Simulation summary

We ran r2SCAN+rVV10 on the cubic Co(110)/orthorhombic PtO$_{2}$(010) interface and found that its shortest distance across is 1.84 Å and its interface dipole is -2.89 eV.
We ran r2SCAN with HSE06 band edges on ScNi2Ga on ZnTe(110) (remark: this method failed its lab check) and found that its electron barrier is 0.31 eV and its hole barrier is 1.64 eV.
When Ti5Si3 on Si(110), with segregated Li is calculated with r2SCAN with HSE06 band edges (remark: this method failed its lab check), the electron barrier is 0.06 eV and the hole barrier is 1.06 eV.
We ran r2SCAN+rVV10 on Hf(0001) on La2O3(0001) (A-type sesquioxide structure) and found that its spacing is 1.23 Å.
We ran r2SCAN+rVV10 on P63/mmc Ti3Al(10-10) on P-1 HfZrO4(110) [baddeleyite (110)] and found that its shortest distance across is 2.04 Å and its interface dipole is 0.76 eV.
When the cubic ScSe(100)/tetragonal Na$_{2}$HgO$_{2}$(001) interface is calculated with r2SCAN+rVV10 with HSE06 band edges (remark: this method failed a lab check: a barrier's change between two metals on one substrate), the electron barrier is 1.65 eV and the hole barrier is 1.14 eV.
When Zr2Si on Si(111), with segregated H is calculated with r2SCAN, the interface energy is 0.59 J/m².
When a Pt$_{2}$Si contact to Si(110), with Ga segregated at the interface is calculated with r2SCAN with HSE06 band edges (remark: this method failed its lab check), the electron barrier is 0.68 eV and the hole barrier is 0.44 eV.
We ran r2SCAN+rVV10 on the cubic ScF$_{3}$(110)/tetragonal MgGeAs$_{2}$(110) interface and found that its work of separation is 1.05 J/m², its shortest distance across is 1.93 Å and its interface dipole is 1.73 eV.
When SnO$_{2}$(110) covered by Cu(111) is calculated with r2SCAN+rVV10 (remark: this method failed a lab check: a work of adhesion's change between two substrates), the work of separation is 1.70 J/m², the work of adhesion (at most twice the metal's surface energy) is 1.70 J/m² and the contact angle is 95 degrees.
When the Zr$_{0.9}$Ba$_{0.1}$O$_{1.38}$N$_{0.35}$/GaN interface is calculated with r2SCAN with hybrid band edges (remark: a learned potential made the glass; this method failed a lab check: barrier for electrons), the electron barrier is 1.191 eV.
When the cubic ZrW$_{2}$(111)/cubic InSb(111)A interface is calculated with r2SCAN+rVV10 with HSE06 band edges (remark: this method failed a lab check: a barrier's change between two metals on one substrate), the electron barrier is -0.06 eV and the hole barrier is 0.15 eV.
When the tetragonal AgAuF$_{4}$(101)/hexagonal BN(0001) interface is calculated with r2SCAN+rVV10, the work of separation is 0.20 J/m², the shortest distance across is 2.72 Å and the interface dipole is 0.96 eV.
We ran r2SCAN on a Zr$_{2}$Ni contact to CdZnTe$_{2}$(110) and found that its interface energy is 0.20 J/m².
When the cubic RbMnF$_{3}$(100)/monoclinic Ba$_{2}$ZnO$_{3}$(001) interface is calculated with r2SCAN+rVV10, the work of separation is 0.95 J/m², the shortest distance across is 1.94 Å and the interface dipole is 0.62 eV.
We ran r2SCAN on a largely disordered AuCa/HfSiO$_{4}$ gate stack, interfacial oxygen 2 nm⁻² (remark: a learned potential made the glass; this method failed its lab check) and found that its effective work function is 3.561 eV.